We ran LDA on neutral Vac$_{Ge}$ (site 2 of 4) in trigonal Sn$_7$Ge$_4$Si (No. 156) (supercell size: 36 atoms, reference: pure elements) and found that its defect formation energy is 1.89 eV.
When neutral Vac$_{Te}$ in rhombohedral BiCsSTe (No. 160) (supercell size: 28 atoms, reference: pure elements) is calculated with LDA (remark: doubtful: it includes the strain energy of another functional's geometry), the defect formation energy is 1.88 eV.
We ran PET-OMAD-S (machine-learned potential) on neutral P$_{Sn}$ (3-fold site) in rhombohedral Sn$_3$P$_4$ (tin phosphide) (No. 166) (in the tin-rich limit, using a cell of 28 atoms) and found that its defect formation energy is 0.61 eV.
We ran HSE06 on neutral Vac$_{K}$ (site 2 of 2) in monoclinic CsRbK$_2$Cl$_4$ (cesium rubidium potassium chloride) (No. 10) (supercell size: 32 atoms, reference: pure elements) (remark: doubtful: it includes the strain energy of another functional's geometry) and found that its defect formation energy is 6.12 eV.
We ran PET-OMat-S (machine-learned potential) on neutral Zr$_{Hf}$ (next to 6 N) in monoclinic Zr$_3$Hf$_2$C$_2$N$_3$ (No. 8) (supercell size: 30 atoms, reference: pure elements) and found that its defect formation energy is 0.02 eV.
When neutral Vac$_{Ge}$ in orthorhombic PdGeS (No. 29) (supercell size: 24 atoms, reference: pure elements) is calculated with HSE06 (remark: doubtful: it includes the strain energy of another functional's geometry), the defect formation energy is 3.39 eV.
We ran PBEsol on neutral Vac$_{Mg}$ in cubic MgRuCoGe (magnesium ruthenium cobalt germanide) (No. 216) (supercell size: 32 atoms, reference: pure elements) and found that its defect formation energy is 1.66 eV.
We ran r2SCAN+SOC on neutral Vac$_{Ge}$ in triclinic Y$_6$Ge$_2$Se$_3$S (No. 2) (supercell size: 36 atoms, reference: pure elements) (remark: doubtful: it includes the strain energy of another functional's geometry) and found that its defect formation energy is 2.99 eV.
We ran PBEsol on neutral Vac$_{Al}$ (site 2 of 2) in tetragonal intermetallic TaPt$_{12}$Al$_3$ (No. 123) (supercell size: 32 atoms, reference: pure elements) and found that its defect formation energy is 3.65 eV.
When neutral Vac$_{N}$ (site 2 of 5) in orthorhombic ordered Ga$_{0.125}$Al$_{0.875}$N (No. 42) (supercell size: 64 atoms, reference: pure elements) is calculated with LDA (remark: doubtful: it includes the strain energy of another functional's geometry), the defect formation energy is 5.18 eV.
When neutral Vac$_{Al}$ in trigonal intermetallic Zr$_3$Co$_2$PdAl$_3$ (No. 157) (supercell size: 27 atoms, reference: pure elements) is calculated with PBEsol, the defect formation energy is 2.50 eV.
We ran PBEsol on a neutral C interstitial in Ca2PtNi3 (R-3m) (24-atom cell, from the pure elements) and found that its defect formation energy is 0.24 eV.
When neutral Vac$_{Te}$ (6-fold site) in orthorhombic BaCaMgTe$_3$ (barium calcium magnesium telluride) (No. 63) (supercell size: 36 atoms, reference: pure elements) is calculated with r2SCAN+D3(BJ), the defect formation energy is 3.95 eV.
We ran r2SCAN-L on a neutral Ti interstitial in HfTi3Ga2 (Pmc21) (24-atom cell, from the pure elements) (remark: doubtful: it includes the strain energy of another functional's geometry) and found that its defect formation energy is 2.42 eV.
When neutral Co$_{S}$ in pyrite CoS$_2$ (in the cobalt-rich limit, using a cell of 24 atoms) is calculated with SevenNet-l3i5 (machine-learned potential), the defect formation energy is 1.04 eV.
We ran SevenNet-l3i5 (machine-learned potential) on neutral Vac$_{Ga}$ in cubic intermetallic Mg$_3$Ni$_2$Ga (No. 227) (supercell size: 24 atoms, reference: pure elements) and found that its defect formation energy is 2.31 eV.
When neutral Vac$_{In}$ (next to 3 P and 1 Sb) in trigonal Ga$_4$In$_2$P$_3$Sb$_3$ (No. 156) (supercell size: 48 atoms, reference: pure elements) is calculated with LDA (remark: doubtful: it includes the strain energy of another functional's geometry), the defect formation energy is 3.17 eV.
When neutral Vac$_{Pd}$ (next to 2 Cu, 6 In and 6 Pd) in monoclinic intermetallic Pd$_6$CuIn$_5$ (No. 12) (supercell size: 24 atoms, reference: pure elements) is calculated with PBEsol, the defect formation energy is 0.89 eV.
We ran PET-OMat-S (machine-learned potential) on neutral Vac$_{Ga}$ (site 1 of 3) in trigonal GaBAs$_2$ (No. 156) (supercell size: 48 atoms, reference: pure elements) and found that its defect formation energy is 1.43 eV.
When neutral Vac$_{Ge}$ (site 10 of 12) in monoclinic ordered Sn$_{0.125}$Ge$_{0.75}$Si$_{0.125}$ (No. 8) (supercell size: 48 atoms, reference: pure elements) is calculated with r2SCAN (remark: doubtful), the defect formation energy is 1.10 eV.
We ran r2SCAN on neutral Vac$_{Ir}$ in rhombohedral intermetallic Ru$_4$Ir (No. 166) (in the ruthenium-rich limit, using a cell of 35 atoms) and found that its defect formation energy is 2.75 eV.
When neutral Vac$_{La}$ in rhombohedral La$_3$Y$_3$ScSe$_8$ (lanthanum yttrium scandium selenide) (No. 166) (supercell size: 30 atoms, reference: pure elements) is calculated with PET-OMat-S (machine-learned potential), the defect formation energy is 1.65 eV.
When neutral Vac$_{P}$ (site 3 of 3) in orthorhombic Ga$_6$P$_3$As$_2$Sb (No. 25) (supercell size: 24 atoms, reference: pure elements) is calculated with HSE06 (remark: doubtful: it includes the strain energy of another functional's geometry), the defect formation energy is 3.00 eV.
We ran r2SCAN on neutral Vac$_{Nb}$ in triclinic Nb$_4$Pt$_5$Ge$_5$ (niobium platinum germanide) (No. 1) (supercell size: 28 atoms, reference: pure elements) and found that its defect formation energy is 3.68 eV.
When a neutral Bi-on-I antisite in a sheet of Bi2O2BrI (24-atom cell, from the pure elements) is calculated with MACE-MPA-0 (machine-learned potential), the defect formation energy is 2.90 eV.
We ran mBEEF on a neutral Se vacancy (site 5 of 7) in Hf3ZrSe7Te (P3m1) (36-atom cell, from the pure elements) (remark: doubtful: it includes the strain energy of another functional's geometry) and found that its defect formation energy is 3.39 eV.
We ran r2SCAN+D3(BJ)-ATM on neutral Sb$_{i}$ in tetragonal CaHfAg$_2$Sb$_4$ (calcium hafnium silver antimonide) (No. 99) (supercell size: 32 atoms, reference: pure elements) (remark: doubtful: it includes the strain energy of another functional's geometry) and found that its defect formation energy is 3.15 eV.
We ran PBEsol on neutral Vac$_{Zn}$ in tetragonal intermetallic Ti$_2$ZnGa (No. 123) (supercell size: 32 atoms, reference: pure elements) and found that its defect formation energy is 2.04 eV.
When a neutral Ag interstitial in AgBO2 (C2/m) (32-atom cell, from the pure elements) is calculated with PBEsol, the defect formation energy is 2.34 eV.
We ran PBEsol on neutral Vac$_{Si}$ (4-fold site) in tetragonal Ni$_4$La$_2$GeSi$_3$ (No. 115) (supercell size: 30 atoms, reference: pure elements) and found that its defect formation energy is 2.25 eV.
When neutral Rh$_{Hf}$ in trigonal HfRhGe (hafnium rhodium germanide) (No. 157) (supercell size: 27 atoms, reference: pure elements) is calculated with HSE06 (remark: doubtful: it includes the strain energy of another functional's geometry), the defect formation energy is 1.27 eV.
When neutral Vac$_{Te}$ (site 3 of 5) in triclinic MoW$_3$S$_3$Te$_5$ (No. 1) (supercell size: 24 atoms, reference: pure elements) is calculated with LDA (remark: doubtful: it includes the strain energy of another functional's geometry), the defect formation energy is 2.75 eV.